CoPtGe2Si2 [R-3m] by HSE -> volume per atom 15.1 A^3/atom
ScBa$_{2}$AsS$_{5}$O [I4mm, No. 107] by rVV10 -> mean density of states in a window of roughly ±0.4 eV centred on E$_{F}$ 0.491 states/eV per atom
AuTa$_{2}$Si [P4/mmm, No. 123] by HSE (remark: without LO-TO splitting) -> highest-frequency Γ mode without LO–TO splitting 396 cm-1
Ir$_{2}$Mn [Cmmm, No. 65], +1.2% [010] uniaxial strain by BEEF-vdW -> magnetic moment per atom 0.84 μB per atom
TiRh [Cmmm] by optB88-vdW -> ΔE$_{f}$ -0.77 eV/atom [measured: TiRh (phase not stated): formation enthalpy = -143 kJ/mol, or -0.741 eV/atom (calorimetry at 1400 K, high-temperature mixing calorimetry)]
MoRuHg [I4mm] by r²SCAN -> ΔE$_{f}$ 0.27 eV/atom
AlGaPSb [Pmc2$_{1}$, No. 26] by LDA -> volume per atom 23.7 A^3/atom
ZrTi2CuCd2 [I4/mmm] by MACE-MPA-0 (machine-learned potential) (remark: without LO-TO splitting) -> highest-frequency Γ mode without LO–TO splitting 199 cm-1